Calculated properties

OH-terminated 4H-SiC(0001), one OH per outermost Si atom, ordered monolayer of the silanetriol C12H25F3O3Si (O-H* + R-Si(OH)3 → O-Si(OH)2R* + H2O, R = 12,12,12-trifluorododecyl) | optB88-vdW on rev-vdW-DF2 geometries (remark: this kind of calculation missed its lab check; on the hexagonally stacked one of this polytype's two terraces; the silanes aren't cross-linked) | SAM packing density with the lowest energy per adsorbate (3.49 vs 4.07 vs 4.88): 3.49 molecules/nm²
unmodified tungsten (110), ordered monolayer of the carboxylic acid C11H5F17O2 (R-COOH → RCOO* + ½ H2, R = 1H,1H,2H,2H-perfluorodecyl) | optB88-vdW on rev-vdW-DF2 geometries (remark: this kind of calculation missed its lab check; at one density or more, a carboxylate has bent over, and binds through its carbon too) | SAM packing density with the lowest energy per adsorbate (2.36 vs 2.83 vs 3.54): 3.54 molecules/nm²
bare MgO(100), ordered monolayer of the amine C12H27N (R-NH2 → RNH2*, R = dodecyl) | r²SCAN+rVV10 on rev-vdW-DF2 geometries (remark: this kind of calculation missed its lab check) | SAM packing density with the lowest energy per adsorbate (3.25 vs 3.79 vs 4.55): 4.55 molecules/nm²
bare (10-10)-oriented GaN surface, ordered monolayer of the phosphonic acid C11H26NO3P (R-PO(OH)2 → RPO3H* + H*, R = 11-aminoundecyl, H* on a surface anion) | optB88-vdW on rev-vdW-DF2 geometries (remark: this kind of calculation missed its lab check; at one density or more, protons moved, so the layer isn't quite the equation's product) | SAM packing density with the lowest energy per adsorbate (2.43 vs 3.04 vs 4.06): 3.04 molecules/nm²
bare (100)-oriented TiN surface, ordered monolayer of the phosphonic acid C18H39O3P (R-PO(OH)2 → RPO3H* + ½ H2, R = octadecyl) | rev-vdW-DF2 (remark: this kind of calculation missed its lab check) | SAM packing density with the lowest energy per adsorbate (3.2 vs 3.74 vs 4.48): 4.48 molecules/nm²
clean (001) surface of monoclinic WO₃, ordered monolayer of the thiol C6HF5S (R-SH → RS* + H*, R = pentafluorophenyl, H* on a surface anion) | rev-vdW-DF2 (remark: this kind of calculation missed its lab check; at one density or more, protons moved, so the layer isn't quite the equation's product) | optimal packing density in terms of energy per molecule, comparing 1.84 and 3.69: 1.84 molecules/nm²
TiO₂(101) (anatase, clean surface), ordered monolayer of the phosphonic acid C12H24F3O3P (R-PO(OH)2 → RPO3H* + H*, R = 12,12,12-trifluorododecyl, H* on a surface anion) | optB88-vdW on rev-vdW-DF2 geometries (remark: this kind of calculation missed its lab check; at one density or more, protons moved, so the layer isn't quite the equation's product) | SAM packing density with the lowest energy per adsorbate (2.58 vs 3.45 vs 3.88): 2.58 molecules/nm²
bare (110)-oriented NiAl surface, ordered monolayer of the thiol C2H6S (R-SH → RS* + ½ H2, R = ethyl) | optB88-vdW on rev-vdW-DF2 geometries (remark: this kind of calculation missed its lab check) | optimal packing density in terms of energy per molecule, comparing 3.46 and 4.33: 3.46 molecules/nm²
unmodified silver (111), ordered monolayer of the phosphonic acid C12H27O3P (R-PO(OH)2 → RPO3* + H2, R = dodecyl) | rev-vdW-DF2 (remark: this kind of calculation missed its lab check) | SAM packing density with the lowest energy per adsorbate (3.47 vs 3.97 vs 4.63): 3.47 molecules/nm²
bare Ir(111), ordered monolayer of the phosphonic acid C6H7O3P (R-PO(OH)2 → RPO3* + H2, R = phenyl) | BEEF-vdW on rev-vdW-DF2 geometries (remark: this kind of calculation missed its lab check) | SAM packing density with the lowest energy per adsorbate (3.93 vs 4.49 vs 5.24): 3.93 molecules/nm²
α-Al₂O₃(0001) hydroxylated to 15.3 bridge-bonded OH per nm², ordered monolayer of the aminosilane C10H12F5NSi (O-H* + R-SiMe2(NMe2) → O-SiMe2R* + HNMe2, R = pentafluorophenyl) | optB88-vdW on rev-vdW-DF2 geometries (remark: this kind of calculation missed its lab check; at one density or more, includes a rearrangement of the surface) | SAM packing density with the lowest energy per adsorbate (2.04 vs 2.56 vs 3.41): 2.04 molecules/nm²
bare Al(111), ordered monolayer of the carboxylic acid C12H24O2 (R-COOH → RCOO* + ½ H2, R = undecyl) | BEEF-vdW on rev-vdW-DF2 geometries (remark: this kind of calculation missed its lab check) | SAM packing density with the lowest energy per adsorbate (3.63 vs 4.15 vs 4.84): 3.63 molecules/nm²